Computed values

Al4InP2Sb3 (Imm2) by PET-OMat-S (machine-learned potential) => formation energy -0.25 eV/atom
Cs2LiAgCl4 (P4mm) by PBEsol => formation energy -1.61 eV/atom